First-principles data

Calculations on InNb3S6 in P6322 with r²SCAN yield a volumetric mass density of 4.91 g/cc, an energy relative to competing phases of 10 meV per atom, a cohesive energy (E_coh) of 5.13 eV/atom and a DOS(E_F) of 0.30 per eV per atom. Calculations on trigonal Ba1 Bi1 Mg3 Sb2 Te1 in P-3m1 with optB86b-vdW yield a volumetric mass density of 4.94 g/cc and an energy relative to competing phases of 46 meV per atom. Calculations on cubic As1 Ir1 Li2 in F-43m with r²SCAN yield a volumetric mass density of 9.00 g/cc, an energy relative to competing phases of 175 meV per atom, a cohesive energy (E_coh) of 3.74 eV/atom and a DOS(E_F) of 0.49 per eV per atom. Calculations on orthorhombic Au6 Cd1 Y2 in Fmmm with r²SCAN yield a volumetric mass density of 13.47 g/cc, an energy relative to competing phases of 31 meV per atom, a cohesive energy (E_coh) of 3.96 eV/atom and a DOS(E_F) of 0.37 per eV per atom. With r²SCAN+rVV10, we obtain for cubic Ag2 I4 Zn1 in Fd-3m a volumetric mass density of 5.90 g/cc, an energy relative to competing phases of 37 meV per atom and a cohesive energy (E_coh) of 2.38 eV/atom. With r²SCAN+U, we obtain for MgNi10V2O16 in R-3m a volumetric mass density of 5.67 g/cc. Calculations on cubic Cs1 P2 Sc1 Se6 in P2_13 with r²SCAN+rVV10 yield a volumetric mass density of 3.91 g/cc, an energy relative to competing phases of 64 meV per atom and a cohesive energy (E_coh) of 3.64 eV/atom. Calculations on KPbSb in Pnma with r²SCAN yield a volumetric mass density of 5.20 g/cc, an energy relative to competing phases of 37 meV per atom and a cohesive energy (E_coh) of 2.47 eV/atom. Calculations on trigonal ordered Lu5BiPtSn3.5Ge1.5O21 in P-3m1 with r²SCAN yield a volumetric mass density of 8.92 g/cc, an energy relative to competing phases of 22 meV per atom and a cohesive energy (E_coh) of 5.72 eV/atom. Calculations on trigonal As2 Eu1 Ga1 Si5 Zn1 in P-3m1 with r²SCAN yield a volumetric mass density of 4.49 g/cc, an energy relative to competing phases of 32 meV per atom and a cohesive energy (E_coh) of 3.93 eV/atom. With r²SCAN+rVV10, we obtain for triclinic Cl20 S30 Sn20 Te9 in P1 (nonmagnetic calculation) a volumetric mass density of 3.85 g/cc and a cohesive energy (E_coh) of 3.31 eV/atom. In experiments on Al1 O4 W1 (C2/m), the density is 7.69 g/cm³ (single crystal). With r²SCAN+U, we obtain for orthorhombic Al1 O4 W1 in Cmmm a volumetric mass density of 7.64 g/cc and an energy relative to competing phases of 13 meV per atom.